{"compound": "otavite (CdCO3)", "method": "PBE0", "magnetization M [μB/atom]": 0.00}
{"compound": "1T-Lu2CCl2", "space_group": "P-3m1", "method": "r2SCAN", "density ρ [g/cm³]": 6.87, "E_coh per atom [eV/atom]": 5.60}